amorphous indium zinc oxide with an atomic In:Zn ratio of 2:1, O atom (bonded to 4 In; 2.40 Å from the defect) at an O vacancy holding two H (charge 0; as two H on metals; the missing O was bonded to 4 In; nearest metals In at 2.1 Å, In at 2.2 Å, In at 2.7 Å, In at 3.0 Å and In at 3.5 Å) / HSE06 on r2SCAN geometries (remark: such values missed their lab check; a learned potential made the glass; the structure isn't a minimum in HSE06) / nuclear quadrupole coupling constant C_Q of ¹⁷O -2.15 MHz
gaseous Ga(SiH3)3, name: tris(silyl)gallium / ωB97M-V without VV10//ωB97X-D3(BJ) / net dipole moment 0.09 D
cubic Al$_{3}$Sc (scandium trialuminide) (space group Pm$\bar{3}$m), unsupported 1.02-nm-thick nanosheet with (100) faces, made, ordered array of 6 hydrogen adatoms per nm² on the upper face of 5 atomic layers ending in aluminum on both sides / PBEsol on rescaled r2SCAN geometries (remark: this method missed its lab check on elements' work functions) / mean work function φ (upper and lower surfaces) 4.23 eV
CHF$_{3}$/Cu(111), clean surface, molecular adsorption, coverage 1.14 nm⁻² / rev-vdW-DF2 (remark: the same calculation in r2SCAN+rVV10 missed its lab check) / ΔE$_{ads}$ (negative means binding) -0.15 eV
monoclinic zirconia (space group P2$_{1}$/c), Co on the Zr site (Co$_{\mathrm{Zr}}$), total magnetic moment 4 μB for q = -1 and 3 μB for q = -2 / HISS (remark: such values missed their lab check) / vertical emission energy for radiative electron capture at charge state -1 2.68 eV / vertical defect-to-conduction-band transition energy, initial charge -2 4.89 eV
gaseous ZnEt(vinyl), name: ethyl(vinyl)zinc / B2GP-PLYP-D3(BJ)//ωB97X-D3(BJ) (remark: not checked against measurements) / IE_v 9.02 eV / first adiabatic ionization energy 8.47 eV
InGaZnO$_{4}$ (amorphous, low density, 4.75 g/cm³), O atom (bonded to 2 In, 1 Ga and 1 Zn at 1.85 to 2.31 Å), defect-free, melt-quenched sample 4 / LAK on r2SCAN geometries (remark: such values missed their lab check; a learned potential made the glass) / nuclear quadrupole coupling constant C_Q of ¹⁷O 2.35 MHz
beta-silicon nitride (space group P6$_{3}$/m), H on the N site (H$_{\mathrm{N}}$), +2 charged defects on the threefold-axis N site (2c), phonon scattering by free carriers not included, mean over crystal directions / HSE06 (partly with r2SCAN force constants) + T-matrix and Boltzmann transport (remark: the same calculation in r2SCAN missed its lab check on dopants that give free carriers; the defect's scattering is probably a little low; this method makes the pure crystal's conductivity far too high; a defect's relative effect may be much too large; rough, as a distortion around the defect is nearly unstable) / n$_{defect}$ for a 10% reduction in κ$_{L}$ at room temperature 5.3e+18 cm^-3 / n$_{defect}$ for a 50% reduction in κ$_{L}$ at room temperature 7.8e+19 cm^-3
interstitial F at the coincidence interface of C54 TiSi2(001) with two sheets of graphene, one solute atom per 0.59 nm², matched at 1:4 surface cells, rotated by 0.1°, graphene strained by -2.8% and -3.4%, with a the shortest axis and c the longest / r2SCAN+rVV10 (remark: the same calculation in r2SCAN missed its lab check; an idealized interface, with no sites tried inside the graphene) / Rice-Wang change in cleavage work per impurity atom (negative when embrittling), impurity left on the TiSi$_{2}$ side of the cleaved interface -0.85 eV / shift in the work of separation per unit interface area due to segregation, for cleavage leaving the solute on TiSi$_{2}$ -0.23 J/m^2
isolated neutral Se–Bi atom pair, lowest unrestricted SCF solution located / scalar-relativistic r2SCAN / net number of unpaired spins at a separation of 0.35 Å 1 / net number of unpaired spins at a separation of 0.4 Å 3 / net number of unpaired spins at a separation of 0.45 Å 3 / net number of unpaired spins at a separation of 0.5 Å 3 / net number of unpaired spins at a separation of 0.6 Å 3 / net number of unpaired spins at a separation of 0.7 Å 3
a-In–Ga–Zn–O with cation ratio In:Ga:Zn = 1:4:1, O atom (bonded to 2 Ga and 1 Zn; 3.44 Å from the defect) at an O vacancy holding two H (charge 0; as two H on metals; the missing O was bonded to 3 Ga; nearest metals Ga at 1.8 Å, Ga at 2.0 Å, Ga at 2.4 Å, Ga at 2.8 Å and Zn at 3.2 Å) / r2SCAN (remark: not checked against measurements; a learned potential made the glass; with the core hole its sign may differ) / initial-state O 1s core-level shift (CLS) from the mean O binding energy in the defect-free film -0.42 eV / ΔE$_{B}$(O 1s, initial state) with respect to the same site in the defect-free cell -0.05 eV
interstitial H$_{2}$ molecule in a-GaZnO with Ga:Zn = 1:2, averaged over void-adjacent sites / HSE06 (relaxed in HSE06) + transition-state theory with r2SCAN prefactors (remark: a learned potential made the glass; not checked against measurements) / log10 rate of the lowest-barrier H$_{2}$ diffusion hop, in s⁻¹, charge state 0, T = 100 °C -0.1 / log10 rate of the lowest-barrier H$_{2}$ diffusion hop, in s⁻¹, charge state 0, T = 250 °C 3.4 / log10 rate of the lowest-barrier H$_{2}$ diffusion hop, in s⁻¹, charge state 0, T = 400 °C 5.3